AgGa₂O₄H (space group R3̄m, #166)
functional: HSE06
calculated bandgap energy: 2.93 eV

K₂NaInSb₂ (space group Cmce, #64)
functional: HSE06
calculated bandgap energy: 1.27 eV

NiAs-type BaO (space group P63/mmc)
functional: r2SCAN+rVV10
calculated bandgap energy: 2.86 eV
experiment: BaO (rocksalt, Fm-3m): band gap = 4.0 eV

iridium(III) sulfide (space group Pbcn, #60)
functional: GW (G₀W₀@r2SCAN)
calculated bandgap energy: 1.52 eV

CsSnI₂Cl (space group Pmc2₁, #26)
functional: DD-r2SCANH with spin-orbit coupling
calculated bandgap energy: 1.51 eV

Mg2Sn(CN2)N2 (space group I-4m2)
functional: HSE06
calculated bandgap energy: 3.02 eV

germanium monosulfide (space group Cmcm, #63)
functional: HSE06
calculated bandgap energy: 0.83 eV
experiment: GeS (orthorhombic, Pnma): band gap = 1.74 eV (4.2 K)

LiIrGa (space group P6₃/mmc, #194)
functional: r2SCAN
calculated bandgap energy: 0.00 eV

CaW₂O₆ (space group P4/mmm, #123)
functional: r2SCAN
calculated bandgap energy: 0.00 eV

cesium hydride (space group Pm3̄m, #221)
functional: QSGW
calculated bandgap energy: 5.90 eV
experiment: CsH (Fm-3m): band gap = 4.4 eV (at zero pressure)

AgCd(NO₂)₃ (space group R3, #146)
functional: HSE06
calculated bandgap energy: 4.40 eV

magnesium pyrovanadate (space group C2/m, #12)
functional: r2SCAN
calculated bandgap energy: 2.86 eV